We ran HSE06 on HfTa<sub>3</sub>P<sub>4</sub> in Pm-3m, no. 221 (remark: doubtful) and found that its density of states N(E) averaged over approximately E<sub>F</sub> ± 0.2 eV is 0.456 states/eV per atom.

We ran HSE06 on CrGa<sub>2</sub>S<sub>4</sub> in P-3m1, no. 164 ((0001)-plane biaxial strain: -1.5%) and found that its maximum site-projected spin moment is 3.667 μB.

When Ru2AuAl3 in Cmmm is calculated with r2SCAN, the minimum optical phonon frequency ω<sub>min</sub> at the Γ point (imaginary modes negative) is 104.1 cm-1.

When GaBNP in Pmc2<sub>1</sub>, no. 26 (uniaxial strain ε = -3.6% along [100]) is calculated with HSEsol, the calculated energy band gap is 1.06 eV.